trigonal La₃In₂Ga (P3̄m1), under uniaxial strain of +1.5% in the [112̄0] direction | PET-OMAD-S (machine-learned potential) (remark: doubtful: this method may have relaxed the cell to another structure than the given one) | lowest optical-branch frequency at the BZ center (negative for an imaginary mode): 21.28 cm-1
orthorhombic Ga₄AlP₄As (Imm2), +0.8% isotropic strain within the (010) plane | r2SCAN meta-GGA | lowest optical-branch frequency at the BZ center (negative for an imaginary mode): 72.57 cm-1 | mean electronic dielectric constant ε_∞: 9.336 | directionally averaged long-wavelength refractive index: 3.055
NiAs-type SnCu (P63/mmc), +2.4% biaxial strain in the (10-10) plane, other dimensions held | HSE03 | lowest optical-branch frequency at the BZ center (negative for an imaginary mode): 87.73 cm-1
tetragonal Cs₂MgH₄ (I4/mmm) | DFT (PBEsol) | lowest optical-branch frequency at the BZ center (negative for an imaginary mode): 62.57 cm-1 | mean electronic dielectric constant ε_∞: 3.850 | directionally averaged long-wavelength refractive index: 1.962 | optical birefringence (extraordinary minus ordinary): -0.073